Relaxed structures from a DFT study of these cases:
- the C-F pair (interstitial C and interstitial F) in CuAl2 (I4/mcm); θ phase structure, 96-site supercell
- interstitial C in CuAl2 (I4/mcm); θ phase structure, 96-site supercell
- interstitial F in CuAl2 (I4/mcm); θ phase structure, 96-site supercell

They can include metastable forms, forms that only their symmetry keeps from distorting, and reference structures, such as a clean host or a free molecule. Many lattices were held, and may come from another functional. Learned potentials proposed many of the starting structures, and made any amorphous part.

A supercell with interstitial C and interstitial F (64 Al, 1 C, 32 Cu and 1 F atoms), relaxed in r2SCAN:
98
Lattice="0 -11.9845 0 11.9845 0 0 -5.9923 -5.9923 9.5887" pbc="T T T"
Al 9.937 -11.037 0.003
Al 2.049 -6.941 0.003
Al 3.943 -5.044 0.003
Al 8.04 -0.947 0.003
Al 3.955 -11.026 0.063
Al 0.946 -9.934 0.081
Al 5.047 -2.05 0.081
Al 2.038 -0.958 0.063
Cu -0.008 -11.976 1.215
Cu 6 -11.993 1.215
Cu 2.987 -8.981 1.215
Cu 8.976 -8.986 1.19
Cu -0.003 -5.98 1.19
Cu 5.995 -6.004 1.19
Cu 3.005 -3.004 1.215
Cu 9 -2.999 1.19
Al 6.852 -8.129 2.307
Al 10.018 -7.022 2.325
Al 7.959 -4.963 2.325
Al -0.859 -3.856 2.307
Al 3.949 -12.938 2.41
Al 9.951 -12.91 2.383
Al 8.026 -11.059 2.383
Al 2.043 -11.032 2.41
Al 4.99 -9.99 2.411
Al -0.954 -9.944 2.403
Al 0.955 -8.035 2.403
Al 3.922 -6.955 2.383
Al 2.07 -5.03 2.383
Al 5.037 -3.95 2.403
Al 1.002 -1.994 2.411
Al 6.946 -2.041 2.403
Cu 0.001 -11.981 3.607
Cu 5.991 -11.989 3.607
Cu 8.985 -9.064 3.578
Cu 2.992 -8.99 3.607
Cu 0.076 -5.989 3.578
Cu 5.917 -5.995 3.578
Cu 3 -2.995 3.607
Cu 8.991 -2.921 3.578
C 8.988 -5.992 3.654
Al 7.831 -7.15 4.746
Al -1.839 -4.835 4.746
Al -0.947 -14.011 4.788
Al 5.006 -13.994 4.805
Al 2.044 -12.937 4.804
Al 8.027 -12.915 4.81
Al -2.034 -11.054 4.81
Al 3.949 -11.032 4.804
Al 0.987 -9.975 4.805
Al 6.939 -9.958 4.788
Al -0.886 -8.102 4.798
Al 5.022 -8.042 4.788
Al 2.066 -6.954 4.81
Al 3.926 -5.03 4.81
Al 0.97 -3.943 4.788
Al 6.878 -3.882 4.798
Cu -2.993 -14.956 5.985
Cu 2.991 -14.97 5.998
Cu 0.011 -11.99 5.998
Cu 5.981 -11.979 5.998
Cu -2.999 -9.013 5.985
Cu 3.002 -8.999 5.998
Cu 0.025 -5.989 5.985
Cu 5.968 -5.995 5.985
F -2.996 -5.992 6.755
Al -0.906 -15.886 7.224
Al 5.009 -15.93 7.195
Al 0.968 -14.013 7.181
Al 6.942 -13.998 7.195
Al -2.048 -12.933 7.19
Al 3.95 -12.939 7.198
Al -3.944 -11.036 7.19
Al 2.042 -11.03 7.198
Al -0.949 -9.971 7.195
Al 5.025 -9.956 7.181
Al 6.898 -8.083 7.224
Al 0.983 -8.039 7.195
Al -1.761 -7.227 7.223
Al 3.945 -6.94 7.19
Al 2.047 -5.044 7.19
Al -4.231 -4.758 7.223
Cu -2.988 -14.983 8.406
Cu 2.993 -14.985 8.384
Cu -0.004 -11.987 8.384
Cu 5.996 -11.982 8.384
Cu -3.005 -8.986 8.406
Cu 2.999 -8.984 8.384
Cu -0.002 -5.984 8.406
Cu 5.995 -6.001 8.406
Al 0.956 -15.949 9.584
Al -0.968 -14.025 9.584
Al 5.051 -14.039 9.551
Al 2.043 -12.937 9.568
Al 3.949 -11.032 9.568
Al -5.024 -9.944 9.584
Al 0.941 -9.93 9.551
Al 5.036 -8.02 9.584

A supercell with interstitial C and interstitial F (64 Al, 1 C, 32 Cu and 1 F atoms), relaxed in r2SCAN:
98
Lattice="0 -11.9845 0 11.9845 0 0 -5.9923 -5.9923 9.5887" pbc="T T T"
Al 9.942 -11.028 0.022
Al 3.953 -5.039 0.022
Al 2.069 -0.927 0.021
Al 3.977 -11.004 0.071
Al 6.976 -9.958 0.133
Al 0.936 -9.9 0.059
Al 5.022 -8.004 0.133
Al 8.007 -6.974 0.078
Al 5.081 -2.06 0.059
Cu 0.002 -11.974 1.195
Cu 6.005 -11.989 1.227
Cu 2.992 -8.975 1.227
Cu 0.009 -5.998 1.156
Cu 3.006 -2.994 1.195
Cu 8.983 -2.987 1.156
Cu 9.014 -8.986 1.251
Cu 5.995 -5.967 1.251
Al -0.889 -3.886 2.224
Al 9.92 -12.91 2.348
Al 2.071 -5.061 2.348
Al 3.947 -12.943 2.396
Al 2.038 -11.033 2.396
Al -0.955 -9.944 2.413
Al 5.049 -9.932 2.43
Al 0.967 -8.046 2.375
Al 9.959 -6.933 2.38
Al 8.048 -5.021 2.38
Al 5.037 -3.951 2.413
Al 0.983 -2.013 2.379
Al 6.935 -2.029 2.375
Al 8.048 -11.016 2.454
Al 6.951 -8.03 2.452
Al 3.965 -6.932 2.454
Cu 0.043 -6.033 3.538
Cu 8.948 -2.953 3.538
Cu -0.014 -11.985 3.581
Cu 5.971 -11.973 3.606
Cu 3.008 -9.01 3.606
Cu 9.001 -8.931 3.644
Cu 6.05 -5.979 3.644
Cu 2.996 -3.01 3.581
Al -1.884 -4.88 4.491
Al -0.992 -14.018 4.684
Al -0.852 -8.116 4.743
Al 0.963 -3.988 4.684
Al 6.864 -3.848 4.743
Al 4.963 -13.988 4.799
Al 2.022 -12.958 4.767
Al 8.004 -12.885 4.759
Al 3.919 -11.062 4.794
Al -2.04 -11.03 4.795
Al 0.993 -10.017 4.799
Al 6.948 -9.949 4.814
Al 5.032 -8.032 4.814
Al 2.096 -6.977 4.759
Al 3.951 -5.036 4.795
Al 8.104 -6.876 4.898
Cu 2.961 -15.009 5.993
Cu -3.046 -14.863 5.95
Cu -0.028 -12.02 5.993
Cu 5.966 -11.988 5.991
Cu -3 -9.02 6.011
Cu 2.992 -9.015 5.991
Cu 0.117 -6.042 5.95
Cu 5.961 -5.996 6.011
C -2.69 -5.687 6.084
Al -1.357 -16.337 7.12
Al 5.005 -15.936 7.199
F -0.084 -15.065 7.212
Al 6.919 -14.024 7.187
Al 1.178 -13.803 7.216
Al -2.082 -12.892 7.218
Al 3.944 -12.943 7.201
Al -3.978 -11.031 7.191
Al 2.038 -11.037 7.201
Al -0.955 -9.976 7.199
Al 5.01 -9.971 7.181
Al 0.957 -8.062 7.187
Al 6.896 -8.085 7.211
Al -1.894 -7.116 7.236
Al 3.95 -6.974 7.191
Al 2.088 -5.078 7.218
Al -4.12 -4.89 7.236
Cu -2.999 -14.962 8.405
Cu 2.976 -14.998 8.424
Cu -0.017 -12.005 8.424
Cu 5.978 -11.988 8.375
Cu -3.001 -8.976 8.401
Cu 2.993 -9.003 8.375
Cu 0.018 -5.995 8.405
Cu 6.004 -5.997 8.401
Al 5.02 -14.027 9.578
Al -3.946 -12.935 9.578
Al 3.927 -11.053 9.574
Al 0.953 -9.961 9.578
Al -5.022 -9.947 9.571
Al 5.033 -8.018 9.571
Al 2.045 -6.942 9.578
